Computed values

[r2SCAN+rVV10] CuInGeSe4 (space group I-4, no. 82): shear modulus μ = 24 GPa, E-modulus = 60 GPa
[DFT-r2SCAN] ZrCoP (space group Pnma, no. 62): shear modulus μ = 124 GPa, E-modulus = 309 GPa
[DFT-PBE] β-MnS (space group F-43m): shear modulus μ = 17 GPa, E-modulus = 45 GPa
[r2SCAN+rVV10] beta-manganese dioxide (space group P42/mnm, no. 136): shear modulus μ = 110 GPa, E-modulus = 289 GPa
[DFT-r2SCAN] Sm3Pt7Sb4 (space group C2/m): shear modulus μ = 47.8 GPa, E-modulus = 128 GPa
[r2SCAN+rVV10] NaRh2As2 (space group I4/mmm): shear modulus μ = 18 GPa, E-modulus = 48 GPa
[DFT-r2SCAN] Mg2Ni3O5 (space group C2/m, no. 12): shear modulus μ = 115 GPa, E-modulus = 287 GPa
[DFT-r2SCAN] LiNiN (space group P4/mmm, no. 123): shear modulus μ = 52 GPa, E-modulus = 132 GPa
[DFT-r2SCAN] Gd2CuAuGe2 (space group Cm, no. 8): shear modulus μ = 47 GPa, E-modulus = 120 GPa
[r2SCAN+rVV10] Nd3CNCl2 (space group Cm, no. 8): shear modulus μ = 24.5 GPa, E-modulus = 62.5 GPa
[DFT-PBE] dinickel silicide (space group P-62m, no. 189): shear modulus μ = 68.5 GPa, E-modulus = 184 GPa; vs expt.: Ni2Si (Pnma): Young's modulus = 160.88 GPa
[DFT-r2SCAN] NdMnCoSiC (space group C2/m, no. 12): shear modulus μ = 88 GPa, E-modulus = 213 GPa
[DFT-PBE] HoB2C2 (space group P4/mbm, no. 127): shear modulus μ = 127 GPa, E-modulus = 309 GPa
[DFT-r2SCAN] Li2AgNbO4 (space group Cmcm, no. 63): shear modulus μ = 19 GPa, E-modulus = 52 GPa
[r2SCAN+rVV10] BaZnSb2 (space group I4/mmm): shear modulus μ = 27 GPa, E-modulus = 67 GPa
[DFT-PBE] PrPt2 (space group Fd-3m): shear modulus μ = 66.7 GPa, E-modulus = 174 GPa
[DFT-r2SCAN] BaRh2Sn2 (space group P4/nmm, no. 129), non-spin-polarized: shear modulus μ = 25 GPa, E-modulus = 70 GPa
[DFT-r2SCAN] BaBe2As2 (space group P-3m1, no. 164): shear modulus μ = 41.6 GPa, E-modulus = 103 GPa
[DFT-PBE] Ti6BiSb (space group Pmna, no. 53): shear modulus μ = 21 GPa, E-modulus = 58 GPa
[DFT-r2SCAN] GdB9 (space group P-3m1, no. 164): shear modulus μ = 82.9 GPa, E-modulus = 211 GPa
[DFT-PBE] Pr2MgGe2 (space group P4/mbm): shear modulus μ = 45 GPa, E-modulus = 109 GPa
[DFT-PBE] HoCo2B2 (space group I4/mmm): shear modulus μ = 110.8 GPa, E-modulus = 265 GPa
[r2SCAN+U] FeAl3O6 (space group Pna21, no. 33): shear modulus μ = 102.6 GPa, E-modulus = 265 GPa
[r2SCAN+rVV10] CsTlSe (space group C2/m, no. 12): shear modulus μ = 9 GPa, E-modulus = 22 GPa
[r2SCAN+rVV10] RbTl3S4 (space group P4/mcc, no. 124): shear modulus μ = 15.6 GPa, E-modulus = 39.9 GPa
[DFT-r2SCAN] Na2TlSb (space group Fm-3m): shear modulus μ = 21.1 GPa, E-modulus = 50 GPa
[DFT-r2SCAN] Mn3GeC (space group Pm-3m), no spin: shear modulus μ = 97 GPa, E-modulus = 258 GPa
[r2SCAN+rVV10] La4Ni3O8 (space group I4/mmm): shear modulus μ = 71 GPa, E-modulus = 184 GPa
[DFT-r2SCAN] V3MoIr2B4 (space group Pmm2, no. 25): shear modulus μ = 169 GPa, E-modulus = 428 GPa
[DFT-r2SCAN] rubidium hexafluorotantalate (space group Fm-3m, no. 225): shear modulus μ = 4 GPa, E-modulus = 12 GPa
[DFT-PBE] BaB5C (space group P4mm, no. 99): shear modulus μ = 154 GPa, E-modulus = 353 GPa
[DFT-r2SCAN] Ti5Al3 (space group I4/mmm): shear modulus μ = 61 GPa, E-modulus = 156 GPa